Q: What does r2SCAN+U give for IrNiO6Sb [P4_2nm, no. 102] (for T = 600 K)?
A: The lattice thermal conductivity along the a axis is 12 W/m·K, the κL along b is 12 W/m·K and the lattice thermal conductivity κl in the c direction is 16 W/m·K.

Task: estimate the DFT-r2SCAN result for BCu2GaS4 [I-4, no. 82] (for T = 600 K).
Answer: cutoff frequency for 50% of the phonon heat transport in 100 nm grains 57 cm-1 and cutoff frequency for 90% of the phonon heat transport in 100 nm grains 91 cm-1

Task: estimate the DFT-r2SCAN result for double perovskite neodymium magnesium titanate (for T = 300 K).
Answer: cutoff frequency for 50% of the phonon heat transport in 100 nm grains 69 cm-1 and cutoff frequency for 90% of the phonon heat transport in 100 nm grains 289 cm-1

Q: What does DFT-r2SCAN give for C4Mg3O12Sn [R32, no. 155]?
A: The maximum clamped-ion Pockels coefficient is 0.90 pm/V.

Q: What does r2SCAN and r2SCAN+rVV10 give for Ag4HfTe4 [I-42m, no. 121] (remark: signs depend on the cell's orientation)?
A: The purely electronic Pockels coefficient r41 is -1.22 pm/V and the purely electronic Pockels coefficient r63 is -1.22 pm/V.

Q: What does r2SCAN+U give for ferric titanate [Cmcm, no. 63]?
A: The F_vib(50 K) is 69 meV/atom, the F_vib(100 K) is 68 meV/atom, the F_vib(200 K) is 61 meV/atom, the F_vib(298 K) is 46 meV/atom, the F_vib(600 K) is -34 meV/atom and the F_vib(1000 K) is -195 meV/atom.

Task: estimate the r2SCAN + SOC result for CdGa4P4S [R3m, no. 160].
Answer: intrinsic Seebeck coefficient at 900 K -474 uV/K

Q: What does DFT-HSE06 give for LaMg3Sb3 [R-3, no. 148]?
A: The electronic part of the relative permittivity (εel) is 10.6, the refr. index is 3.25, the optical birefringence is 0.195, the R (below Eg) is 0.280 and the electronic dipole polarizability is 39.2 Å³ per formula unit.

Q: What does r2SCAN + SOC give for p-type carriers in CaO6TeTi [P-31c, no. 163] (remark: The holes are so heavy that they may hop rather than move in bands, which the calculation assumes)?
A: The thermoelectric power at 600 K and a carrier density of 1e+18 cm⁻³ is 858 uV/K, the thermoelectric power at 600 K and a carrier density of 1e+19 cm⁻³ is 660 uV/K, the thermoelectric power at 600 K and a carrier density of 1e+20 cm⁻³ is 462 uV/K and the thermoelectric power at 600 K and a carrier density of 1e+21 cm⁻³ is 262 uV/K.

Task: estimate the DFT-HSE06 result for Al2CS [I-42d, no. 122].
Answer: electronic part of the relative permittivity (εel) 5.89, refr. index 2.43, optical birefringence 0.061, R (below Eg) 0.173 and electronic dipole polarizability 9.00 Å³ per formula unit

Task: estimate the r2SCAN + SOC result for p-type carriers in Ba8O24Ti7Zr [I4mm, no. 107].
Answer: peak relaxation-time-normalized power factor at 300 K 13 ×10¹⁰ W/(m K² s), peak relaxation-time-normalized power factor at 600 K 25 ×10¹⁰ W/(m K² s) and peak relaxation-time-normalized power factor at 900 K 32 ×10¹⁰ W/(m K² s)

Q: What does DFT-r2SCAN give for Na2S2O7 [P-1]?
A: The specific isochoric heat capacity cv at T = 298 K is 0.828 J g⁻¹ K⁻¹.